DFT results

low-density non-crystalline InGaZnO4 (mass density 4.75 g/cm³), In atom (bonded to 5 O; 3.77 Å from the defect) at an O vacancy (charge 0; the missing O was bonded to 2 In and 1 Ga; nearest metals In at 1.7 Å, Ga at 1.7 Å, In at 1.8 Å, Zn at 3.4 Å and In at 3.8 Å) by r2SCAN (remark: such values missed their lab check, which had only other elements; a learned potential made the glass) → ¹¹⁵In NMR quadrupolar coupling parameter C_Q -43 MHz, asymmetry parameter η of the electric field gradient tensor 0.45